DFT results

Calculations on Tc on Ga's site in InGaZnO4 in P2/m (Ga and Zn ordered in rows, charge +3, spin 1/2, about Cs symmetry, nucleus: Ga with 4 O at 1.84 to 1.91 Å, 3.3 Å from the atom with the most spin) with DD-PBE0 on HSE06 geometries yield a ⁶⁹Ga quadrupole coupling constant of 11.5 MHz and a local spin population from Voronoi analysis of 0.005 electrons.
With r2SCAN ΔSCF on r2SCAN+rVV10 geometries, we obtain for a C atom (in C5MoO5; bonded to O and Mo, and to 3 Mo of the surface; one of 3 alike) of the adsorbed product of the step Mo(CO)6 → Mo(CO)5* + CO* on bare Mo(110) surface (coverage 0.89 per nm²) (remark: not checked against measurements; the product may have lower forms) a chemical shift ΔEb of the C 1s photoelectron line after adding the work function of the surface without adsorbates, taking C attached to O and Mo in gas-phase Mo hexacarbonyl as zero of -4.20 eV, an initial-state part of the C 1s shift (relative to C bonded to O and Mo in gaseous hexacarbonylmolybdenum, after adding the adsorbate-free surface's work function) of -0.72 eV and a final-state (screening) part of the C 1s shift (relative to C bonded to O and Mo in gaseous hexacarbonylmolybdenum, after adding the adsorbate-free surface's work function) of -3.48 eV.
Calculations on the La interstitial defect in hydrogenated a-C with 36 at.% H (charge +1, Fermi level at mid-gap, mean over cells' lowest sites) with r2SCAN+rVV10 on r2SCAN geometries (remark: not checked against measurements; the glass is a bond-switching model; the glass settled further in some cells) yield an incorporation energy with respect to bulk La of 0.31 eV and a solution energy relative to a free La atom of -3.91 eV.
Calculations on wurtzite-type AlN (stress-free, single domain) with hybrid DFT (HSE06) yield a piezoelectric charge constant d33 of 5.3 pm/V, a piezoelectric charge constant d31 of -2.2 pm/V, a piezoelectric charge constant d15 of -2.6 pm/V and a substrate-clamped piezoelectric response d33,f along c of 4.02 pm/V.
Calculations on an O atom (bonded to 3 Ga; 3.90 Å from the defect) at interstitial H (charge +1; as a hydroxyl; nearest metals Ga at 2.5 Å, Ga at 2.5 Å, Ga at 2.7 Å, Ga at 3.3 Å and Ga at 3.5 Å) in amorphous In-Ga mixed oxide with a molar In-to-Ga ratio of 1:2 with DFT (r2SCAN) (remark: such values missed their lab check; a learned potential made the glass) yield a ¹⁷O quadrupolar coupling constant C_Q of 4.77 MHz and an asymmetry ηQ of the quadrupole coupling tensor of 0.38.
With r2SCAN-D4/SMD//B3LYP-D4, we obtain for the attack of HF2⁻ in water that breaks the Si-Si dimer bond (Si(OH)-Si) of a nine-atom Si(100) cage capped with H (a silicon cluster model) (3 further explicit waters, etchant at 1 mol/L, associative path) (remark: this method missed its lab check) an overall free-energy barrier ΔG‡ (25 °C, largest climb from the reactants or any earlier minimum) of 42.5 kJ mol⁻¹ and a decadic logarithm of the Eyring–Polanyi rate per bond in s⁻¹ at 25 °C with etchant at 1 mol dm⁻³ of 5.3.
With optB88-vdW//r2SCAN+rVV10, we obtain for an inhibitor layer of bis(dimethylamino)dimethylsilane (bound by SiMe2(NMe2)2 + H* → SiC4H12N* + C2H7N) on amorphous HfO2 with 6.7 OH per 100 Å² of surface (1.19 nm² cell) (remark: r2SCAN+rVV10 missed its lab check on layers' densities and losses; one patch of a glass that a learned potential made; sensitive to the site; the full layer is bonded otherwise than a lone molecule) a maximum coverage before sites run out or added molecules gain over 0.6 eV less than the first of 1.7 molecules per nm².
Calculations on one P atom captured by the Si monovacancy in TiSi2 in #70 with RPBE on rescaled r2SCAN geometries (remark: not checked against measurements; a lower, broken-up form of the interstitial isn't counted) yield a log₁₀(N_vac/N_host) for a trapped P fraction of 0.5 at T = 100 °C of -67.5, a log₁₀(N_vac/N_host) for a trapped P fraction of 0.5 at T = 400 °C of -37.2 and a log₁₀(N_vac/N_host) for a trapped P fraction of 0.5 at T = 800 °C of -23.1.
With ωB97M-V//r2SCAN+rVV10 with a CCSD(T) cluster correction, we obtain for the reaction O-H* + (O)2AlCl* → (O)3Al* + HCl (later ligand exchange; following O-H* + AlCl3 → O-AlCl2* + HCl and then O-H* + O-AlCl2* → (O)2AlCl* + HCl; the grafted Al is bonded to two O and one OH of the surface) on amorphous SiO2 with 4.1×10¹⁴ OH/cm² (1.45 nm² cell) (remark: r2SCAN+rVV10 missed its lab check on barriers; one patch of a glass that a learned potential made) an E_act of 1.06 eV, a reverse activation barrier measured from the adsorbed final state of 0.03 eV and a max(Ej − Ei) over all states i and later states j of the reaction path, including the desorbed state of 1.43 eV.
With r2SCAN+rVV10, we obtain for the reaction Si-H* + Hf(MeCp)2Me2 → Si-Hf(MeCp)2Me* + CH4 (Hf(MeCp)2Me2 = dimethylbis(methylcyclopentadienyl)hafnium) on Si(100)-(2×1), with one H on each dimer atom (1.18 nm² cell) a H–C separation at the saddle point for the bond that forms of 1.54 Å, a Hf–Si separation at the saddle point for the bond that forms of 3.20 Å, a dTS(Si–H) of the bond cleaved in the reaction of 1.75 Å, a dTS(Hf–C) of the bond cleaved in the reaction of 2.47 Å, a minimum possible magnitude of the transition state's imaginary frequency of 864 cm⁻¹ and a ZPE correction to ETS (reference: separated reactants) of 0.05 eV.
Calculations on an isolated Cu adatom on the clean (010) surface of NiSi (space group Pnma, shortest axis b) with transition-state theory on r2SCAN+rVV10 (remark: this method missed its lab check on barriers; the adatom is metastable, as it's lower once it enters or rearranges the surface; the thin slab distorts; the surface is metastable, as it has a lower form) yield a k_hop per path along the easiest direction (T = 25 °C) of 550 s⁻¹, a k_hop per path along the easiest direction (T = 100 °C) of 52000 s⁻¹, a k_hop per path along the easiest direction (T = 250 °C) of 9.5e+06 s⁻¹ and a k_hop per path along the easiest direction (T = 400 °C) of 1.7e+08 s⁻¹.
With PBEsol on r2SCAN+rVV10 geometries, we obtain for perovskite SrTiO3 with 2 Ta for Ti and 1 Sr vacancy in 4 formula units (lowest arrangement found, stress-free, space group C2, pseudocubic axes a ≤ b ≤ c) (remark: not checked against measurements; its symmetry isn't settled) an average a-axis dynamical effective charge of tantalum of 8.36 e, a mean Born effective charge Z*bb of Ta of 8.30 e, an average Born effective charge of Ta along the c axis of 8.35 e, an average a-axis dynamical effective charge of oxygen of -3.25 e, a mean Born effective charge Z*bb of O of -3.23 e and an average Born effective charge of O along the c axis of -3.25 e.
Calculations on Ti_6 on one layer of hexagonal BN (h-BN) (lowest form found, unreacted with the surface) with DFT (PBEsol) (remark: the same calculation in r2SCAN+rVV10 missed its lab check) yield an island binding energy per atom with respect to well-separated adatoms (> 0 if bound) of 2.62 eV, a dissociation energy for loss of one atom as an isolated adatom of 3.43 eV, an energy per atom above the bulk-metal reference of 2.08 eV, an Eb = (E_slab + n E_atom − E_cluster/slab)/n of 3.75 eV, an energy cost of dividing into two surface-bound clusters with 4 and 2 atoms of 4.16 eV and an energy cost of dividing into two surface-bound clusters with 3 and 3 atoms of 3.09 eV.
With DFT (PBEsol), we obtain for As substituting for Si at the coincidence interface of C54 TiSi2(001) with Ti-terminated TiN(111) (one solute atom per 1.38 nm², matched at 7:19 surface cells, rotated by 4.2°, TiN strained by -3.1% and -3.6%, with a the shortest axis and c the longest) (remark: the same calculation in r2SCAN missed its lab check; an idealized interface, with no sites tried inside the TiN; the host has moments that may be an artifact; the interface was relaxed in a higher electronic state; the conductor would break within itself first) an effect of solute on work of separation, per solute atom, Rice-Wang (positive = cohesion-enhancing, negative = embrittling), TiN-side fracture surface carrying the solute of -0.76 eV.
With detailed balance with unit sticking on RPBE//rev-vdW-DF2, we obtain for Ir(111) with adsorbed CH2CHCHCH2 (remark: the same calculation in rev-vdW-DF2 missed its lab check on binding energies) a log₁₀ of the desorption rate coefficient in s⁻¹ at 200 °C of 8.5, a log₁₀ of the desorption rate coefficient in s⁻¹ at 300 °C of 10.3 and a log₁₀ of the desorption rate coefficient in s⁻¹ at 400 °C of 11.5.
With r2SCAN+rVV10, we obtain for the reaction Ru(EtCp)2 → Ru(EtCp)* + EtCp* (Ru(EtCp)2 = bis(ethylcyclopentadienyl)ruthenium) at a full inhibitor layer of iodoethane (bound by EtI → C2H5* + I*; 2.7 per nm²), less one molecule per cell, on bare Cu(111) (1.48 nm² cell) (remark: not checked against measurements; an unconfirmed saddle; the inhibitors move aside, over an unknown barrier) an apparent activation energy relative to the separated reactants of 1.38 eV, an Ea from the adsorbed state of 2.50 eV and a transition-state destabilization by the inhibitor (positive if raised), inhibited minus uninhibited surface at their respective best sites of 1.52 eV.
With PBE0-D3(BJ)//ωB97X-D3(BJ), we obtain for the reactant complex of the gas-phase reaction Ru(acac)2(CO) + SiH3OH → RuH(OSiH3)(acac)2(CO) (singlet; second reactant: a molecular model of a lone silanol, in its smallest model; surface modeled: silica; acac: acetylacetonate) (remark: not checked against measurements) a relative enthalpy at 298 K (vs. separated reactants) of -94.9 kJ mol⁻¹.
With rev-vdW-DF2, we obtain for Ru(PF3)4 on N-precovered Ru(0001) (3.8 N/nm²) (1.59 nm² cell) (remark: an adsorbed state may be short-lived) a net Bader charge of the adsorbate of -0.37 e, an adsorption-induced work function change of 0.01 eV and a highest harmonic wavenumber of the adsorbate of 873 cm⁻¹.
With HSE06 on r2SCAN geometries, we obtain for an O atom (bonded to 4 Zn; 3.40 Å from the defect) at an O vacancy holding one H (charge +1; as H on metal; the missing O was bonded to 2 In and 2 Zn; nearest metals Zn at 1.8 Å, In at 2.1 Å, In at 2.5 Å, Zn at 2.6 Å and In at 3.1 Å) in non-crystalline In–Ga–Zn oxide with [In]:[Ga]:[Zn] = 3:1:2 (remark: such values missed their lab check; a learned potential made the glass) a ¹⁷O quadrupolar coupling constant C_Q of 2.09 MHz.
With RPBE, we obtain for TiN in #225 (in shear on (111) along [-1-12], other stresses relaxed) (remark: not checked against measurements; in r2SCAN an instability sets in before the peak) a shear strain (engineering) at peak stress of 24.5 %.
With DFT (LDA), we obtain for GaN, layered hexagonal, buckling suppressed by constraint, cation-site dopants Zn (4.17%) and Nb (2.08%) (stress-free, one quasi-random Ga45Zn2NbN48 cell) (remark: not checked against measurements) an energy relative to the wurtzite-type (B4) structure of 437.2 meV per formula unit.
With r2SCAN+rVV10, we obtain for the reaction C5H9O2* + H2O → tBuCOOH + OH* at a full inhibitor layer of pivalic acid (bound by tBuCOOH + NH2* → C5H9O2* + NH3; 3.4 per nm²) on amorphous Si3N4 with 4.3×10¹⁴ cm⁻² NH2 and 4.3×10¹⁴ cm⁻² NH (1.16 nm² cell) (remark: its edge-sharing tetrahedra may be unusually reactive; one patch of a glass that a learned potential made; the slab has a lower form) an O–Si bond length of the newly formed bond in the product of 1.64 Å.
Calculations on a vacant N site at the (10-10)-oriented 180° domain wall in w-GaN (the zigzag inversion boundary IDB*, charge +3, one defect per 99 Å² of wall, wall moving held flat) with HSE06 on r2SCAN+rVV10 geometries (remark: not checked against measurements) yield a domain-wall motion barrier without the defect, for the same wall area of 3.425 eV.
With rev-vdW-DF2//r2SCAN+rVV10, we obtain for Si2Cl6 adsorbed on a full inhibitor layer of aniline (bound by aniline → C6H6N* + ½ H2; 2.0 per nm²), less one molecule per cell, on bare W(110) (1.48 nm² cell) (remark: not checked against measurements; a better pose may have been missed) a molecular ΔE_ads (negative for binding) of -0.67 eV.